Calculated properties

scalar-relativistic ωB97M-V gives a pair of neutral Sr and Cd atoms in vacuum (zero of energy at infinitely separated atoms, lowest electronic state obtained) (remark: not checked against measurements) an interaction energy (3.5 Å apart) of 0.023 eV.
scalar-relativistic LDA predicts that a pair of neutral Ge and Re atoms in vacuum (zero of energy at infinitely separated atoms, lowest electronic state obtained) (remark: not checked against measurements) has an interaction energy (0.35 Å apart) of 8270.7 eV, an interaction energy (0.4 Å apart) of 5613.5 eV, an interaction energy (0.45 Å apart) of 3944.8 eV, an interaction energy (0.5 Å apart) of 2834.0 eV, an interaction energy (0.6 Å apart) of 1486.6 eV and an interaction energy (0.7 Å apart) of 812.4 eV.